DFT results

| Compound | Space group | Case | Functional | Remark | Result |
|---|---|---|---|---|---|
| CoSb<sub>2</sub>Te<sub>4</sub> | - | sheet | PBE | doubtful | spin polarisation near the Fermi level 68.19 % |
| rutile VO<sub>2</sub> | - | - | PBEsol | - | spin polarisation near the Fermi level 82.74 % |
| MnFePt<sub>6</sub> | P4/mmm | - | revTPSS | - | spin polarisation near the Fermi level 1.94 %; largest spin moment on one atom 3.837 μB |
| RhNi<sub>2</sub>Cu | Cmmm | - | rSCAN | doubtful | spin polarisation near the Fermi level -47.29 % |